crystal; space group; functional; result
HgCdTe2; P-4m2; r2SCAN+rVV10; "mean atoms-in-molecules (AIM) basin volume for Hg 29.9 Å3; mean atoms-in-molecules (AIM) basin volume for Cd 24.7 Å3; mean atoms-in-molecules (AIM) basin volume for Te 42.0 Å3"
HfCo4B4; P4_2/n; r²SCAN; "mean atoms-in-molecules (AIM) basin volume for Hf 11.7 Å3; mean atoms-in-molecules (AIM) basin volume for Co 9.9 Å3; mean atoms-in-molecules (AIM) basin volume for B 7.7 Å3"
RbNaUCl6; P-31c; r2SCAN+U; "mean atoms-in-molecules (AIM) basin volume for Rb 29.8 Å3; mean atoms-in-molecules (AIM) basin volume for Na 9.4 Å3; mean atoms-in-molecules (AIM) basin volume for U 19.1 Å3; mean atoms-in-molecules (AIM) basin volume for Cl 37.0 Å3"
Ti3Mn2Ga6; Pmmn; r²SCAN; "mean atoms-in-molecules (AIM) basin volume for Ti 11.2 Å3; mean atoms-in-molecules (AIM) basin volume for Mn 13.4 Å3; mean atoms-in-molecules (AIM) basin volume for Ga 17.9 Å3"
Ba2AlTe4; P2_1/m; r2SCAN+rVV10; "mean atoms-in-molecules (AIM) basin volume for Ba 28.5 Å3; mean atoms-in-molecules (AIM) basin volume for Al 8.3 Å3; mean atoms-in-molecules (AIM) basin volume for Te 47.4 Å3"
La3Mg5; Im-3m; r²SCAN; "mean atoms-in-molecules (AIM) basin volume for La 33.6 Å3; mean atoms-in-molecules (AIM) basin volume for Mg 27.9 Å3"
Hf2ZrAu4Sn4; I-42m; r²SCAN; "mean atoms-in-molecules (AIM) basin volume for Hf 15.5 Å3; mean atoms-in-molecules (AIM) basin volume for Zr 15.4 Å3; mean atoms-in-molecules (AIM) basin volume for Au 28.7 Å3; mean atoms-in-molecules (AIM) basin volume for Sn 25.9 Å3"
SrCrZr2N4; Cmcm; r²SCAN; "mean atoms-in-molecules (AIM) basin volume for Sr 16.2 Å3; mean atoms-in-molecules (AIM) basin volume for Cr 8.8 Å3; mean atoms-in-molecules (AIM) basin volume for Zr 11.7 Å3; mean atoms-in-molecules (AIM) basin volume for N 14.2 Å3"
Ca6As2PN; P2_1/c; r2SCAN+rVV10; "mean atoms-in-molecules (AIM) basin volume for Ca 15.1 Å3; mean atoms-in-molecules (AIM) basin volume for As 47.5 Å3; mean atoms-in-molecules (AIM) basin volume for P 38.1 Å3; mean atoms-in-molecules (AIM) basin volume for N 22.7 Å3"
Hf3Pd; P4/mmm; r²SCAN; "mean atoms-in-molecules (AIM) basin volume for Hf 19.2 Å3; mean atoms-in-molecules (AIM) basin volume for Pd 22.1 Å3"
Ni5AlSi; P4/mmm; r²SCAN; "mean atoms-in-molecules (AIM) basin volume for Ni 12.9 Å3; mean atoms-in-molecules (AIM) basin volume for Al 5.2 Å3; mean atoms-in-molecules (AIM) basin volume for Si 10.4 Å3"
TlLuGeSe3; P2_1/m; r2SCAN+rVV10; "mean atoms-in-molecules (AIM) basin volume for Tl 30.3 Å3; mean atoms-in-molecules (AIM) basin volume for Lu 14.3 Å3; mean atoms-in-molecules (AIM) basin volume for Ge 18.7 Å3; mean atoms-in-molecules (AIM) basin volume for Se 33.5 Å3"
CaAu4ZnGa2; R-3m; r²SCAN; "mean atoms-in-molecules (AIM) basin volume for Ca 13.9 Å3; mean atoms-in-molecules (AIM) basin volume for Au 23.7 Å3; mean atoms-in-molecules (AIM) basin volume for Zn 10.9 Å3; mean atoms-in-molecules (AIM) basin volume for Ga 15.9 Å3"
NaAgMnTe3; P2_1/m; r2SCAN+rVV10; "mean atoms-in-molecules (AIM) basin volume for Na 10.3 Å3; mean atoms-in-molecules (AIM) basin volume for Ag 20.6 Å3; mean atoms-in-molecules (AIM) basin volume for Mn 12.8 Å3; mean atoms-in-molecules (AIM) basin volume for Te 37.6 Å3"
LaBiO4; P2_1/c; r²SCAN; "mean atoms-in-molecules (AIM) basin volume for La 18.4 Å3; mean atoms-in-molecules (AIM) basin volume for Bi 13.0 Å3; mean atoms-in-molecules (AIM) basin volume for O 14.5 Å3"
Cs4CuAgAs2; C2/m; r2SCAN+rVV10; "mean atoms-in-molecules (AIM) basin volume for Cs 37.2 Å3; mean atoms-in-molecules (AIM) basin volume for Cu 23.8 Å3; mean atoms-in-molecules (AIM) basin volume for Ag 29.2 Å3; mean atoms-in-molecules (AIM) basin volume for As 37.6 Å3"